Computed values

Task: estimate the DFT (r2SCAN) result for Cr migration by the interstitial mechanism in Ta (Im-3m).
Answer: Bader charge on Cr at the saddle point -0.70 e, local magnetic moment on Cr in the transition state 0 Bohr magnetons, transition-state relaxation volume 18.1 Å3 and d_min(Cr-Ta) at the TS 2.17 Å

Q: What does DFT (r2SCAN) give for chromium diffusing by the vacancy mechanism in rhenium (#194) (on the Re sublattice, in a pair with one Re vacancy)?
A: The Bader charge on Cr at the saddle point is 0.67 e, the local magnetic moment on Cr in the transition state is 1.52 Bohr magnetons, the transition-state relaxation volume is -5.5 Å3 and the d_min(Cr-Re) at the TS is 2.47 Å.